Calculated properties

r2SCAN run on an extra Li atom in amorphous Ti35Al15N50, relaxed from the largest voids, mean over sites (remark: this method missed its lab check; a learned potential made the glass; single hops understate the barrier to diffusion) finished: minimum single-hop barrier = 1.10 eV, saddle-point energy of the lowest-barrier hop relative to bulk Li = 0.52 eV
r2SCAN run on interstitial Zn in amorphous Ni50Zr50, relaxed from the largest voids, mean over sites (remark: this method missed its lab check; a learned potential made the glass; single hops understate the barrier to diffusion) finished: minimum single-hop barrier = 0.76 eV